CuAu-ordered copper gallium diselenide by GW (G0W0@HSE06) → computed band gap 1.0 eV [expt.: CuGaSe2 (chalcopyrite, I-42d): band gap 1.63 eV (298 K)]
trigonal InAl$_3$N$_2$P$_2$ (No. 156) by LDA (VWN) → computed band gap 0.0 eV
rhombohedral AuSiAs (No. 160), [11-20] axis strained uniaxially by +3% by r²SCAN+SOC → computed band gap 0.8 eV
SrCaBi3 (C2/c) by WC → computed band gap 0.0 eV
Rb2TeF4Br2 (I4/mmm) by SCAN0 → computed band gap 3.9 eV
ottemannite (tin sesquisulfide) by TASK → computed band gap 1.6 eV [expt.: band gap 1.1 eV (single crystal, 300 K, indirect, XPS and IPES)]
rhombohedral zinc hexafluorostannate (No. 148), (0001)-plane biaxial strain: -3% by HSE → computed band gap 6.4 eV
tetragonal Hf$_4$PbGeAs$_6$ (No. 121) by HISS → computed band gap 0.0 eV